Formula & Symmetry & Method & Result \\
\hline
SrNi7Al6O18 & P-1 & r2SCAN+U & bulk elastic modulus 180 GPa \\
MgKAsO4 & P63 & r2SCAN & e_33,max 0.50 C/m2; maximum longitudinal piezoelectric strain coefficient 10.8 pC/N; maximum longitudinal piezoelectric voltage coefficient 141.0 mV m/N; maximum shear piezoelectric coefficient 11.4 pC/N; hydrostatic charge constant (d_h) 6.4 pC/N; max. k_t² 6.0 % \\